First-principles data

When bis(ethylbenzene)molybdenum adsorbed on a full inhibitor layer of (dimethylamino)trimethylsilane (bound by SiMe3(NMe2) → SiC5H14N* + ½ H2; 2.0 per nm²) on bare W(110) (1.48 nm² cell) is calculated with r²SCAN+rVV10, the shortest distance from the molecule's H to an inhibitor's H is 2.18 Å, the height of the precursor's Mo above the undisturbed layer's top heavy atom is 2.3 Å and the net Bader charge of the adsorbed molecule is 0.01 e.
When tetrakis(tert-butoxo)hafnium adsorbed on a full inhibitor layer of trimethoxy(propyl)silane (bound by Si(nPr)(OMe)3 → SiC6H15O3* + ½ H2; 1.9 per nm²) on bare Ru(0001) surface (A = 1.57 nm² per cell) is calculated with r²SCAN+rVV10, the shortest distance from the molecule's H to an inhibitor's H is 2.21 Å, the height of the precursor's Hf above the undisturbed layer's top heavy atom is 2.1 Å and the net Bader charge of the adsorbed molecule is 0.01 e.